Formula; Symmetry; Case; Method; Remark; Energy of formation [eV]
Au14ZnIn; P4/mmm; neutral interstitial In, 32-atom cell, from the pure elements; DFT (PBEsol); doubtful: the cell, or its vacuum, may be too small for this result; 2.84
Hf3Cu4Si2; P-62m; neutral Si vacancy, 27-atom cell, from the pure elements; r2SCAN+SOC; doubtful: it includes the strain energy of another functional's geometry; 3.51